First-principles data

CdI3 in C2 | PBEsol (remark: doubtful: two programs disagree under PBEsol) | k at 589 nm 0.330
PtMoSe4 in C2/m | rev-vdW-DF2 | volume 21.1 Å3/atom
W3ZrS8 in P-6m2 | LDA | lowest optical phonon frequency at Γ (imaginary shown as negative) 21.58 cm-1
monoclinic MoRePSb$_{3}$ in No. 8 | MACE-MPA-0 (machine-learned potential) | incompressibility 115 GPa